First-principles data

Compound & Space group & Functional & Result \\
\hline
BaDyCuTe3 & Cmcm, orthorhombic & r2SCAN+rVV10 & Ba-site V_zz -2.21 ×10²¹ V/m²; electric field gradient asymmetry η at the barium nucleus 0.74; abs(C_Q) for Ba 12.6 MHz; frequency of the uppermost Ba NQR line 6.85 MHz; Cu-site V_zz -0.57 ×10²¹ V/m²; electric field gradient asymmetry η at the copper nucleus 0.96 \\
Rb4Cd3Br10 & I4/mmm, tetragonal & r2SCAN+rVV10 & average Bader charge of Rb 0.88 e; average Bader charge of Cd 1.09 e; average Bader charge of Br -0.68 e \\